{"compound": "InAl5N3P3", "space_group": "P3m1", "system": "neutral N interstitial, 48-atom cell", "method": "r2SCAN-L", "electronic DOS in a window of about ±0.4 eV centered on the Fermi energy [states/eV per atom]": 0.125}
{"compound": "PtAl₃InGa", "space_group": "I2₁2₁2₁", "method": "r2SCAN", "electronic DOS in a window of about ±0.4 eV centered on the Fermi energy [states/eV per atom]": 0.262, "alloy formation enthalpy from the P4/mmm parent compounds PtAl₄Ga and PtIn₄Ga [meV per atom]": 41.61}
{"compound": "HfTiMoCu", "space_group": "P4mm", "system": "neutral Hf vacancy defect (VHf), 32-atom simulation cell", "method": "HSE06", "electronic DOS in a window of about ±0.4 eV centered on the Fermi energy [states/eV per atom]": 0.711}
{"compound": "ordered WS₁.₄Se₀.₆", "space_group": "Cm", "system": "two-dimensional (2D) nanosheet, layer count 1", "method": "PET-OMat-S+D3(BJ) (machine-learned potential)", "cleavage energy [J/m2]": 0.52}
{"compound": "Ta₇Mo", "space_group": "I4/mmm", "method": "PBEsol", "atomic volume [Å^3/atom]": 17.3}
{"compound": "Ag₅Cu₄", "space_group": "P3̄m1", "method": "r2SCAN+D3(BJ)", "electronic DOS in a window of about ±0.4 eV centered on the Fermi energy [states/eV per atom]": 0.274}
{"compound": "ZrCu₅Al₇", "space_group": "C2", "system": "neutral Al vacancy defect (VAl) (next to 7 Al, 6 Cu and 1 Zr), 26-atom simulation cell", "method": "HSE06", "electronic DOS in a window of about ±0.4 eV centered on the Fermi energy [states/eV per atom]": 0.249}
{"compound": "(100) TiIn₂ surface", "space_group": "Cmmm", "system": "4.2 Å thick film", "method": "r2SCAN", "electronic DOS in a window of about ±0.2 eV centered on the Fermi energy [states/eV per atom]": 1.155}